* NbIO₆ (R3̄, no. 148), ion: H, by: interstitial, directions: 1: a learned potential (on structures that it relaxed and DFT didn't) lowest barrier to long-range interstitial H migration from a machine-learned interatomic potential 0.12 eV
* WO3 (Pnma), ion: H, by: interstitial, directions: 1: a learned potential (on structures that it relaxed and DFT didn't) lowest barrier to long-range interstitial H migration from a machine-learned interatomic potential 0.24 eV
* Sr6Mn2TiGe3O18 (P3m1), ion: H, by: interstitial, directions: 1: a learned potential (on structures that it relaxed and DFT didn't) lowest barrier to long-range interstitial H migration from a machine-learned interatomic potential 0.35 eV